According to PBEsol on HSE06 geometries, Nb replacing Hf adjacent to the O vacancy in baddeleyite-type hafnia (charge 0, spin 1/2, on the O site with 4 Hf at a mean 2.20 Å, about C1 symmetry, nucleus: Hf with 7 O at 2.04 to 2.24 Å, 3.56 Å from the atom with the most spin) (remark: hardly checked against measurements for such a metal; the isotropic part lacks core polarization) has an isotropic ¹⁷⁷Hf hyperfine coupling a of 9.53 MHz and an axial ¹⁷⁷Hf hyperfine coupling b (A∥ = a + 2b) of 0.38 MHz. According to HSE, Mn replacing Hf in HZO in Pc (polar orthorhombic phase, Hf and Zr in alternate (001) planes, charge 0, spin 3/2, about C1 symmetry, nucleus: Hf with 7 O at 2.02 to 2.37 Å, 3.43 Å from the atom with the most spin) (remark: hardly checked against measurements for such a metal; the isotropic part lacks core polarization) has an isotropic ¹⁷⁷Hf hyperfine coupling a of 2.03 MHz and an axial ¹⁷⁷Hf hyperfine coupling b (A∥ = a + 2b) of 0.23 MHz. At the PBEsol on HSE06 geometries level, N on O's site next to N on O's site in HfSiO4 in I41/amd (charge -1, spin 1/2, about C1 symmetry, nucleus: Hf with 7 O at 2.10 to 2.34 Å and 1 N at 2.19 Å, 4.74 Å from the atom with the most spin) (remark: this charge is never the stable one; the isotropic part lacks core polarization) shows an isotropic ¹⁷⁷Hf hyperfine coupling a of 18.7 MHz and an axial ¹⁷⁷Hf hyperfine coupling b (A∥ = a + 2b) of 2.56 MHz.